Computed values

Compound & Space group & Case & Theory & Remark & Result \\
\hline
Mo2B3 & Imm2 & - & DFT-PBEsol & - & lowest Γ-point phonon frequency excluding acoustic modes (imaginary reported as negative) 190.3 cm^-1 \\
monoclinic MgBiSbF$_{8}$ & Cm & - & PET-MAD-S 1.6+D3(BJ) (machine-learned potential) & - & ΔE$_{f}$ -2.90 eV/atom \\
rhombohedral BaMgCu$_{2}$ & R$\bar{3}$m & - & DFT (LDA) & - & density of states within about 0.2 eV of the Fermi energy 0.562 states/eV per atom; mean Fermi speed 5.120 10⁵ m/s \\
tetragonal Ca$_{2}$TeO & P4/mmm & - & PET-MAD-S 1.6 (machine-learned potential) & - & average volume per atom 24.5 A^3/atom \\
cubic ZrIrCoAl & F$\bar{4}$3m & - & rev-vdW-DF2 & - & average volume per atom 15.0 A^3/atom \\
Zr2Ti3VO2 & Imm2 & -3.6% uniaxial strain along [010] & DFT-HSE06 & - & calculated band gap 0.00 eV \\
Sc2Te & P-3m1 & - & revTPSS & - & ΔE$_{f}$ -0.65 eV/atom \\
ZrSc3Mo6Cr2 & R3m & - & revTPSS & - & calculated band gap 0.00 eV \\
rhombohedral BeZnSTe & R3m & uniaxially strained by +0.8% along [0001] & mBEEF & - & calculated smallest direct gap 1.479 eV \\
TaNbMo8 & Cmmm & +1% biaxial strain in the (001) plane & r2SCAN+SOC & - & E$_{strained}$ − E$_{unstrained}$ 3.505 meV atom⁻¹; mean biaxial stress (tension positive) 3.602 GPa \\
rhombohedral Sr$_{2}$BiSbO$_{6}$ & R$\bar{3}$ & - & r2SCAN+D4 & - & static dielectric constant 29.1 \\
rhombohedral tin sesquiselenide & R$\bar{3}$m & - & SCAN & - & density of states within about 0.2 eV of the Fermi energy 0.317 states/eV per atom \\
trigonal Ta$_{3}$RuN$_{4}$ & P$\bar{3}$m1 & - & DFT-PBEsol & - & density of states within about 0.2 eV of the Fermi energy 0.519 states/eV per atom; Hill shear modulus 184.6 GPa; E$_{Hill}$ 470.4 GPa; stiffness matrix element C11 545.0 GPa; stiffness matrix element C12 247.4 GPa; stiffness matrix element C13 196.5 GPa \\
hexagonal Zr$_{2}$Cu$_{2}$GaAl & P$\bar{6}$m2 & - & DFT-PBEsol & - & compression modulus 130 GPa \\
delafossite PdCoO$_{2}$ & R$\bar{3}$m & uniaxially strained by +0.75% along [1$\bar{1}$00] & DFT-r2SCAN & - & average lateral strain -0.188 % \\
orthorhombic HfTiGe$_{2}$O$_{8}$ & Cmmm & - & DFT-r2SCAN & doubtful: two programs disagree under PBEsol & lattice thermal conductivity (κ$_{xx}$ + κ$_{yy}$ + κ$_{zz}$)/3 at 300 K 13.33 W/mK; Tr(κ$_{L}$)/3 at 300 K with zero isotopic mass variance 13.47 W/mK \\
trigonal MgCd$_{2}$Zn$_{3}$S$_{6}$ & P3m1 & - & PBEsol+D3(BJ) & - & calculated band gap 1.61 eV \\
rhombohedral SrAs$_{2}$Sc$_{2}$O$_{7}$ & R32 & - & r2SCAN+D3(BJ) & - & static dielectric constant 7.1 \\
orthorhombic Ca$_{2}$PtO$_{4}$ & Imma & - & HSE12 & - & calculated band gap 3.26 eV \\
hexagonal MoRu$_{3}$ & P6$_{3}$/mmc & same cell size and shape as MoCo$_{3}$ & DFT-r2SCAN & - & mean nearest-neighbor separation 2.519 Å; mean bond length between the Ru site and its 12 nearest neighbours 2.522 Å \\
monoclinic Cd$_{3}$Hg$_{3}$Se$_{2}$Te$_{4}$ & Cm & - & r2SCAN+rVV10 & doubtful: the gap is so narrow that the bands may be inverted & conduction-band effective mass 0.03 m0 \\
MnCo2AgN & P4/mmm, tetragonal & - & DFT-PBEsol & - & density of states within about 0.2 eV of the Fermi energy 0.956 states/eV per atom; DOS spin polarization near E$_{F}$ -18.48 %; Hill shear modulus 81.57 GPa; E$_{Hill}$ 213.7 GPa; stiffness matrix element C11 336.1 GPa; stiffness matrix element C12 167.6 GPa \\
cubic Cd$_{4}$S$_{3}$O & P$\bar{4}$3m & - & DFT-HSE06 & - & conduction-band effective mass 0.15 m0 \\
tetragonal SrCdZn & P4/nmm & - & DFT-HSE06 & without LO-TO splitting & highest phonon wavenumber at q = 0 (without LO–TO splitting) 130 cm^-1 \\
In5P2As3 & Cm & at 1.5 GPa & r2SCAN+D3(BJ)-ATM & - & average volume per atom 26.5 A^3/atom \\
orthorhombic PbZn$_{3}$SeTe$_{3}$ & Pmm2 & - & DFT-HSE06 & - & conduction-band effective mass 0.26 m0 \\
tetragonal Sr$_{2}$CaAl & P4mm & - & vdW-DF & without LO-TO splitting & highest phonon wavenumber at q = 0 (without LO–TO splitting) 187 cm^-1 \\
orthorhombic lanthanum sulfide chloride & Pnma & - & PET-MAD-S 1.6+D3(BJ) (machine-learned potential) & - & lattice thermal conductivity (κ$_{xx}$ + κ$_{yy}$ + κ$_{zz}$)/3 at 300 K 1.898 W/mK; Tr(κ$_{L}$)/3 at 300 K with zero isotopic mass variance 1.906 W/mK \\
tetragonal BaMgSnSe$_{4}$ & P4/nbm & - & DFT-PBEsol & - & lowest Γ-point phonon frequency excluding acoustic modes (imaginary reported as negative) 33.63 cm^-1; ε$_{∞}$ (isotropic average) 5.781; polarization-averaged long-wavelength refractive index 2.404; signed birefringence (n$_{ε}$ − n$_{ω}$) 0.065 \\
cubic WRu$_{2}$Cu & Fm$\bar{3}$m & - & vdW-DF2 & doubtful: it includes the strain energy of another functional's geometry & ΔE$_{f}$ 0.16 eV/atom \\
ErRh2PtB & P4/mmm, tetragonal & - & DFT-PBEsol & - & average volume per atom 14.6 A^3/atom \\
hexagonal La$_{3}$NiAl$_{5}$ & P$\bar{6}$2m & - & DFT-PBEsol & - & stiffness matrix element C33 104.2 GPa; stiffness matrix element C44 63.92 GPa; ν$_{H}$ 0.267; isotropic aggregate V$_{P}$ 4.757 km s⁻¹; shear sound speed (polycrystalline) 2.681 km s⁻¹; θ$_{D}$ from elastic constants 316.8 K \\